DFT results

Q: What does HSE give for Lu6Ni2Sn (Immm) (crystal structure from r²SCAN, cell edges a, b, c in order of increasing length)?
A: The ballistic conductance per unit area across the (001) plane is 0.104 ×10¹⁵ S/m², the ballistic conductance per unit area across the (100) plane is 0.142 ×10¹⁵ S/m², the ballistic conductance per unit area across the (010) plane is 0.108 ×10¹⁵ S/m², the ballistic conductance per unit area across the (110) plane is 0.128 ×10¹⁵ S/m², the ballistic conductance per unit area across the (101) plane is 0.129 ×10¹⁵ S/m² and the ballistic conductance per unit area across the (011) plane is 0.108 ×10¹⁵ S/m².

Task: estimate the HSE result for ZrAuGa (P-6m2) (r2SCAN structure).
Answer: ballistic conductance per unit area across the (0001) plane 0.160 ×10¹⁵ S/m², ballistic conductance per unit area across the (10-10) plane 0.157 ×10¹⁵ S/m², ballistic conductance per unit area across the (11-20) plane 0.159 ×10¹⁵ S/m² and ballistic conductance per unit area across the (10-11) plane 0.165 ×10¹⁵ S/m²

Q: What does LAK give for NiPdTe (Pnma) (r²SCAN geometry, b < c < a setting)?
A: The ballistic conductance per unit area across the (111) plane is 0.498 ×10¹⁵ S/m².

Q: What does r²SCAN give for LuPdGa2 (Cmcm) (r2SCAN-optimized geometry with lattice parameters a < c < b)?
A: The ballistic conductance per unit area across the (001) plane is 0.471 ×10¹⁵ S/m², the ballistic conductance per unit area across the (100) plane is 0.536 ×10¹⁵ S/m², the ballistic conductance per unit area across the (010) plane is 0.441 ×10¹⁵ S/m², the ballistic conductance per unit area across the (110) plane is 0.520 ×10¹⁵ S/m², the ballistic conductance per unit area across the (101) plane is 0.525 ×10¹⁵ S/m² and the ballistic conductance per unit area across the (011) plane is 0.485 ×10¹⁵ S/m².

Task: estimate the HSE result for NiGa5 (I4/mcm) (relaxed using the r2SCAN functional).
Answer: ballistic conductance per unit area across the (001) plane 0.552 ×10¹⁵ S/m², ballistic conductance per unit area across the (100) plane 0.332 ×10¹⁵ S/m², ballistic conductance per unit area across the (110) plane 0.308 ×10¹⁵ S/m², ballistic conductance per unit area across the (101) plane 0.434 ×10¹⁵ S/m² and ballistic conductance per unit area across the (111) plane 0.398 ×10¹⁵ S/m²

Task: estimate the r²SCAN result for YRh3C (Pm-3m) (relaxed using the r2SCAN functional).
Answer: ballistic conductance per unit area across the (001) plane 0.112 ×10¹⁵ S/m², ballistic conductance per unit area across the (110) plane 0.0983 ×10¹⁵ S/m² and ballistic conductance per unit area across the (111) plane 0.0989 ×10¹⁵ S/m²

Q: What does HSE give for LuGa3 (Pm-3m) (remark: not checked against measurements)?
A: The ballistic conductance per unit area across the (001) plane is 0.822 ×10¹⁵ S/m², the ballistic conductance per unit area across the (110) plane is 0.823 ×10¹⁵ S/m², the ballistic conductance per unit area across the (111) plane is 0.808 ×10¹⁵ S/m² and the direction-averaged specific Sharvin conductance is 0.823 ×10¹⁵ S/m².

Q: What does GGA-PBEsol give for Heusler LiAg2In (relaxed using the r2SCAN functional)?
A: The ballistic conductance per unit area across the (001) plane is 0.799 ×10¹⁵ S/m², the ballistic conductance per unit area across the (110) plane is 0.770 ×10¹⁵ S/m² and the ballistic conductance per unit area across the (111) plane is 0.796 ×10¹⁵ S/m².

Q: What does HSE give for LuRh3B2 (P6/mmm) (r2SCAN structure)?
A: The ballistic conductance per unit area across the (0001) plane is 0.981 ×10¹⁵ S/m², the ballistic conductance per unit area across the (10-10) plane is 0.317 ×10¹⁵ S/m², the ballistic conductance per unit area across the (11-20) plane is 0.321 ×10¹⁵ S/m² and the ballistic conductance per unit area across the (10-11) plane is 0.839 ×10¹⁵ S/m².

Task: estimate the GGA-PBEsol result for Zr3NiO (Cmcm) (r2SCAN structure, axes a < c < b).
Answer: ballistic conductance per unit area across the (001) plane 0.410 ×10¹⁵ S/m², ballistic conductance per unit area across the (100) plane 0.550 ×10¹⁵ S/m², ballistic conductance per unit area across the (010) plane 0.402 ×10¹⁵ S/m², ballistic conductance per unit area across the (110) plane 0.535 ×10¹⁵ S/m², ballistic conductance per unit area across the (101) plane 0.556 ×10¹⁵ S/m² and ballistic conductance per unit area across the (011) plane 0.444 ×10¹⁵ S/m²

Task: estimate the r²SCAN result for NbBe2 (Fd-3m) (r2SCAN structure).
Answer: ballistic conductance per unit area across the (001) plane 0.390 ×10¹⁵ S/m², ballistic conductance per unit area across the (110) plane 0.396 ×10¹⁵ S/m² and ballistic conductance per unit area across the (111) plane 0.393 ×10¹⁵ S/m²

Task: estimate the LAK result for LiCaGe2 (Pnma) (r2SCAN-relaxed structure, b < a < c).
Answer: ballistic conductance per unit area across the (111) plane 0.318 ×10¹⁵ S/m²

Q: What does HSE give for L10 AgSbTe2 (relaxed using the r2SCAN functional) (remark: without dispersion, so weakly bound layers or chains may lie too far apart; the lattice has imaginary phonons at 295 K in one or more functionals)?
A: The ballistic conductance per unit area across the (001) plane is 0.203 ×10¹⁵ S/m², the ballistic conductance per unit area across the (100) plane is 0.315 ×10¹⁵ S/m², the ballistic conductance per unit area across the (110) plane is 0.276 ×10¹⁵ S/m², the ballistic conductance per unit area across the (101) plane is 0.306 ×10¹⁵ S/m² and the ballistic conductance per unit area across the (111) plane is 0.289 ×10¹⁵ S/m².

Task: estimate the HSE result for V2AlC MAX phase (P63/mmc) (remark: not checked against measurements; this method has a lower state, which isn't used).
Answer: ballistic conductance per unit area across the (0001) plane 0.321 ×10¹⁵ S/m², ballistic conductance per unit area across the (10-10) plane 0.767 ×10¹⁵ S/m², ballistic conductance per unit area across the (11-20) plane 0.766 ×10¹⁵ S/m², ballistic conductance per unit area across the (10-11) plane 0.757 ×10¹⁵ S/m² and direction-averaged specific Sharvin conductance 0.652 ×10¹⁵ S/m²

Task: estimate the HSE result for YIrSi3 (I4mm) (r2SCAN structure).
Answer: ballistic conductance per unit area across the (001) plane 0.359 ×10¹⁵ S/m², ballistic conductance per unit area across the (100) plane 0.335 ×10¹⁵ S/m², ballistic conductance per unit area across the (110) plane 0.339 ×10¹⁵ S/m², ballistic conductance per unit area across the (101) plane 0.355 ×10¹⁵ S/m² and ballistic conductance per unit area across the (111) plane 0.341 ×10¹⁵ S/m²

Q: What does GGA-PBEsol give for ScPdGe (P-62m) (relaxed using the r2SCAN functional)?
A: The ballistic conductance per unit area across the (0001) plane is 0.591 ×10¹⁵ S/m², the ballistic conductance per unit area across the (10-10) plane is 0.415 ×10¹⁵ S/m², the ballistic conductance per unit area across the (11-20) plane is 0.417 ×10¹⁵ S/m² and the ballistic conductance per unit area across the (10-11) plane is 0.586 ×10¹⁵ S/m².

Task: estimate the HSE result for LuNi2Si2 (I4/mmm) (remark: not checked against measurements).
Answer: ballistic conductance per unit area across the (001) plane 0.907 ×10¹⁵ S/m², ballistic conductance per unit area across the (100) plane 0.690 ×10¹⁵ S/m², ballistic conductance per unit area across the (110) plane 0.657 ×10¹⁵ S/m², ballistic conductance per unit area across the (101) plane 0.744 ×10¹⁵ S/m², ballistic conductance per unit area across the (111) plane 0.688 ×10¹⁵ S/m² and direction-averaged specific Sharvin conductance 0.776 ×10¹⁵ S/m²

Task: estimate the LAK result for Nb5Ge3B (P63/mcm) (relaxed using the r2SCAN functional).
Answer: ballistic conductance per unit area across the (0001) plane 0.542 ×10¹⁵ S/m², ballistic conductance per unit area across the (10-10) plane 0.431 ×10¹⁵ S/m², ballistic conductance per unit area across the (11-20) plane 0.434 ×10¹⁵ S/m² and ballistic conductance per unit area across the (10-11) plane 0.490 ×10¹⁵ S/m²

Task: estimate the LAK result for La4RuCd (F-43m) (relaxed using the r2SCAN functional).
Answer: ballistic conductance per unit area across the (001) plane 0.201 ×10¹⁵ S/m², ballistic conductance per unit area across the (110) plane 0.199 ×10¹⁵ S/m² and ballistic conductance per unit area across the (111) plane 0.198 ×10¹⁵ S/m²

Task: estimate the HSE result for milotaite (PdSbSe) (relaxed using the r2SCAN functional).
Answer: ballistic conductance per unit area across the (001) plane 0.281 ×10¹⁵ S/m², ballistic conductance per unit area across the (110) plane 0.265 ×10¹⁵ S/m² and ballistic conductance per unit area across the (111) plane 0.265 ×10¹⁵ S/m²

Task: estimate the r²SCAN result for Hf2Ga (I4/mcm) (relaxed using the r2SCAN functional).
Answer: ballistic conductance per unit area across the (001) plane 0.757 ×10¹⁵ S/m², ballistic conductance per unit area across the (100) plane 0.516 ×10¹⁵ S/m², ballistic conductance per unit area across the (110) plane 0.509 ×10¹⁵ S/m², ballistic conductance per unit area across the (101) plane 0.719 ×10¹⁵ S/m² and ballistic conductance per unit area across the (111) plane 0.683 ×10¹⁵ S/m²

Q: What does GGA-PBEsol give for SrSnP (P4/nmm) (r2SCAN structure) (remark: without dispersion, so weakly bound layers or chains may lie too far apart)?
A: The ballistic conductance per unit area across the (001) plane is 0.155 ×10¹⁵ S/m², the ballistic conductance per unit area across the (100) plane is 0.350 ×10¹⁵ S/m², the ballistic conductance per unit area across the (110) plane is 0.327 ×10¹⁵ S/m², the ballistic conductance per unit area across the (101) plane is 0.319 ×10¹⁵ S/m² and the ballistic conductance per unit area across the (111) plane is 0.315 ×10¹⁵ S/m².

Task: estimate the LAK result for LaCoAl4 (Pmma) (r²SCAN geometry, b < c < a setting).
Answer: ballistic conductance per unit area across the (111) plane 0.100 ×10¹⁵ S/m²

Task: estimate the LAK result for Y5Pd2In4 (Pbam) (structure optimized with r2SCAN, axes chosen so that b > a > c).
Answer: ballistic conductance per unit area across the (111) plane 0.388 ×10¹⁵ S/m²

Task: estimate the r²SCAN result for β-NbPd3 (structure optimized with r2SCAN, axes chosen so that b > a > c).
Answer: ballistic conductance per unit area across the (111) plane 0.427 ×10¹⁵ S/m²

Q: What does LAK give for LaPdSn (P-62m) (r2SCAN structure)?
A: The ballistic conductance per unit area across the (0001) plane is 0.219 ×10¹⁵ S/m², the ballistic conductance per unit area across the (10-10) plane is 0.103 ×10¹⁵ S/m², the ballistic conductance per unit area across the (11-20) plane is 0.103 ×10¹⁵ S/m² and the ballistic conductance per unit area across the (10-11) plane is 0.205 ×10¹⁵ S/m².

Task: estimate the GGA-PBEsol result for Ca7Tl3N2 (Cmmm) (structure optimized with r2SCAN, axes chosen so that b > a > c).
Answer: ballistic conductance per unit area across the (001) plane 0.402 ×10¹⁵ S/m², ballistic conductance per unit area across the (100) plane 0.256 ×10¹⁵ S/m², ballistic conductance per unit area across the (010) plane 0.128 ×10¹⁵ S/m², ballistic conductance per unit area across the (110) plane 0.257 ×10¹⁵ S/m², ballistic conductance per unit area across the (101) plane 0.398 ×10¹⁵ S/m² and ballistic conductance per unit area across the (011) plane 0.399 ×10¹⁵ S/m²

Task: estimate the LAK result for ScPdGa (Pnma) (r2SCAN structure, axes b < a < c).
Answer: ballistic conductance per unit area across the (001) plane 0.415 ×10¹⁵ S/m², ballistic conductance per unit area across the (100) plane 0.658 ×10¹⁵ S/m², ballistic conductance per unit area across the (010) plane 0.535 ×10¹⁵ S/m², ballistic conductance per unit area across the (110) plane 0.624 ×10¹⁵ S/m², ballistic conductance per unit area across the (101) plane 0.614 ×10¹⁵ S/m² and ballistic conductance per unit area across the (011) plane 0.510 ×10¹⁵ S/m²

Task: estimate the GGA-PBEsol result for potassium graphite (KC8) (crystal structure from r²SCAN, cell edges a, b, c in order of increasing length).
Answer: ballistic conductance per unit area across the (001) plane 0.0791 ×10¹⁵ S/m², ballistic conductance per unit area across the (100) plane 0.491 ×10¹⁵ S/m², ballistic conductance per unit area across the (010) plane 0.469 ×10¹⁵ S/m², ballistic conductance per unit area across the (110) plane 0.471 ×10¹⁵ S/m², ballistic conductance per unit area across the (101) plane 0.479 ×10¹⁵ S/m² and ballistic conductance per unit area across the (011) plane 0.437 ×10¹⁵ S/m²

Q: What does RPBE give for Li2RhAl (F-43m) (remark: not checked against measurements)?
A: The ballistic conductance per unit area across the (001) plane is 0.779 ×10¹⁵ S/m², the ballistic conductance per unit area across the (110) plane is 0.734 ×10¹⁵ S/m², the ballistic conductance per unit area across the (111) plane is 0.741 ×10¹⁵ S/m² and the direction-averaged specific Sharvin conductance is 0.754 ×10¹⁵ S/m².

Task: estimate the GGA-PBEsol result for Lu2Pd2In (P4/mbm) (relaxed using the r2SCAN functional).
Answer: ballistic conductance per unit area across the (001) plane 0.419 ×10¹⁵ S/m², ballistic conductance per unit area across the (100) plane 0.363 ×10¹⁵ S/m², ballistic conductance per unit area across the (110) plane 0.349 ×10¹⁵ S/m², ballistic conductance per unit area across the (101) plane 0.453 ×10¹⁵ S/m² and ballistic conductance per unit area across the (111) plane 0.454 ×10¹⁵ S/m²

Q: What does r2SCAN (VASP) give for CrB-type NbB (remark: not checked against measurements)?
A: The ballistic conductance per unit area across the (111) plane is 0.494 ×10¹⁵ S/m² and the direction-averaged specific Sharvin conductance is 0.523 ×10¹⁵ S/m².